Simulation summary

Crystal & Symmetry & System & Theory & Remark & Result \\
\hline
sinoite (disilicon dinitride oxide) & - & -1% uniaxial strain along [001] & DFT-r2SCAN & - & longest O–neighbour distance in the first coordination sphere 1.626 Å; average strain perpendicular to the loading direction 0.111 % \\
wolframite-type magnesium molybdate & P2/c & -3.6% biaxial strain in the (001) plane & DFT-r2SCAN & - & longest O–neighbour distance in the first coordination sphere 2.137 Å; ε$_{zz}$ (z normal to the (001) plane) 2.650 % \\
KRbAg2O4 & Amm2 & at 7.5 GPa & DFT-r2SCAN & - & longest O–neighbour distance in the first coordination sphere 1.995 Å; relative volume variation -22.35 % \\
selenious anhydride & Pmc2$_{1}$ & +1% uniaxial strain along [010] & HSE06+D3 & - & longest O–neighbour distance in the first coordination sphere 1.792 Å \\
WAlO4 & C2/m & +1% biaxial strain in the (001) plane & DFT-HSE06 & - & longest O–neighbour distance in the first coordination sphere 2.030 Å; ε$_{zz}$ (z normal to the (001) plane) -0.959 % \\
MgBi4O8 & P-1 & +2% biaxial strain in the (001) plane & DFT-HSE06 & - & longest O–neighbour distance in the first coordination sphere 2.391 Å; ε$_{zz}$ (z normal to the (001) plane) -1.324 % \\
YNbO4 & P2/c & at 7.5 GPa & DFT-r2SCAN & - & longest O–neighbour distance in the first coordination sphere 1.943 Å; relative volume variation -4.238 % \\
Bi$_{4}$O$_{7}$ & P-1 & +2% biaxial strain in the (001) plane & DFT-r2SCAN & - & longest O–neighbour distance in the first coordination sphere 2.656 Å \\
α-Bi$_{2}$SeO$_{5}$ & - & -1.6% biaxial strain in the (100) plane & r2SCAN+D3(BJ) & - & longest O–neighbour distance in the first coordination sphere 2.431 Å; ε$_{zz}$ (z normal to the (100) plane) 1.420 % \\
Bi$_{2}$GeO$_{5}$ & Cmc2$_{1}$ & - & DFT-r2SCAN & - & longest O–neighbour distance in the first coordination sphere 2.778 Å \\
indium orthoniobate & Pnc2 & +2.4% biaxial strain in the (001) plane & DFT-r2SCAN & - & longest O–neighbour distance in the first coordination sphere 2.200 Å; ε$_{zz}$ (z normal to the (001) plane) -2.378 % \\
Pb3O4 & Pbam & +1.5% biaxial strain in the (100) plane & DFT-r2SCAN & - & longest O–neighbour distance in the first coordination sphere 2.552 Å; ε$_{zz}$ (z normal to the (100) plane) -0.736 % \\
Mg$_{3}$ZnO$_{4}$ & Cmmm & at 8 GPa & DFT-r2SCAN & - & longest O–neighbour distance in the first coordination sphere 2.105 Å; relative volume variation -4.081 % \\
Sr$_{2}$MnO$_{3}$ & Immm & -0.5% uniaxial strain along [010] & DFT-r2SCAN & - & longest O–neighbour distance in the first coordination sphere 1.961 Å; average strain perpendicular to the loading direction 0.126 % \\
LuWO4 & P2/c & at 10 GPa & DFT-r2SCAN & - & longest O–neighbour distance in the first coordination sphere 2.402 Å; relative volume variation -5.308 % \\
CaZrHf$_{2}$O$_{7}$ & C2 & +2% biaxial strain in the (001) plane & DFT-HSE06 & doubtful: two programs disagree under PBEsol & longest O–neighbour distance in the first coordination sphere 2.369 Å \\